We ran DFT-r2SCAN on a (001) slab of ScPtIn2 (space group Cmcm) (11.4 Å film) and found that its average nearest-neighbor distance ⟨dNN⟩ is 2.778 Å, its film thickness measured between the outermost atomic centers is 10.55 Å and its smallest interatomic separation is 2.715 Å.
When S_W^× in K3WS4 (space group I-43m) (32-atom cell, from the pure elements) is calculated with DFT-PBEsol, the formation energy is 2.37 eV.
We ran MACE-MPA-0 (machine-learned potential) on RhPt2Cu8 (space group C2/m) and found that its arithmetic mean of the Voigt and Reuss shear moduli is 52.19 GPa, its Young's modulus E in the Hill approximation is 140.9 GPa, its Poisson's ratio (Voigt–Reuss–Hill average) is 0.350, its isotropic aggregate VP is 4.403 km s⁻¹, its polycrystalline transverse sound velocity is 2.115 km s⁻¹ and its Debye temperature from elastic constants is 301.4 K.
We ran DFT-HSE06 on N_O (site 1 of 2) in Nb4O5 (space group P42/nmc) (1 in 20) and found that its substitution energy E_sub is 2.97 eV.
We ran DFT (LDA) on the (11-20) surface of CoNi (space group P-6m2) (4.9 Å film) (remark: doubtful: it includes the strain energy of another functional's geometry) and found that its specific surface energy is 3.10 J m-2.
We ran DFT-HSE06 on Rb3K3Cd6As5P (space group P31m) and found that its ΔH_mix relative to RbKCd2P2 (P-3m1) and RbKCd2As2 (P-3m1) is 0.864 meV/atom.
We ran optB88-vdW on ZrTi2Nb2N5 (space group I4mm) and found that its DOS within ~0.2 eV of EF is 0.414 states/eV per atom.
When a (001) surface slab of Fe2Ir5Ni2 (about 11 Å thick (on the ordered crystal's own axes), with Ru for the outermost Fe) is calculated with DFT-PBEsol, the average nearest-neighbor distance ⟨dNN⟩ is 2.554 Å, the vertical height h between the lowest and highest atoms is 9.234 Å and the nearest-neighbor distance between a substituted site and the rest of the film is 2.583 Å.
We ran DFT-HSE06 on In5AlP6 (space group R3) and found that its calculated VBM–CBM gap is 1.88 eV.
When a 2D slab of Hf3PtS8 (space group P2/m) (1 layer) is calculated with TASK, the electron affinity χ is 4.90 eV.
We ran DFT-PBEsol on a neutral Zr vacancy in ZrNbGe2Sb2 (space group P4mm) (24-atom cell) and found that its DOS within ~0.4 eV of EF is 0.365 states/eV per atom.
When a (10-10) surface slab of Y4PdZn2Al (about 7 Å thick ({211} on the underlying cubic axes), with Sn for the outermost Al) is calculated with SG4, the work function φ is 3.16 eV.
When Sb_Pd^× in ZrPd2Sb (space group P63/mmc) (32-atom cell, from the pure elements) is calculated with DFT-PBEsol, the formation energy is 2.18 eV.
When In2Ga3AsSb4 (space group Imm2) is calculated with PET-OMAD-S (machine-learned potential), the arithmetic mean of the Voigt and Reuss shear moduli is 23.60 GPa, the Young's modulus E in the Hill approximation is 60.61 GPa, the Poisson's ratio (Voigt–Reuss–Hill average) is 0.284, the empirical-model Hv is 3.564 GPa, the isotropic aggregate VP is 3.736 km s⁻¹ and the polycrystalline transverse sound velocity is 2.051 km s⁻¹.
When Lu2Si2O7 (space group P21/c) is calculated with PBEsol+D3, the electron effective mass m* is 0.45 m_e.
When BeHgZnS3 (space group Imm2) is calculated with BEEF-vdW, the calculated largest spacing between adjacent energy levels near the Fermi level is 1.471 eV and the calculated energy gap between occupied and unoccupied states is 1.471 eV.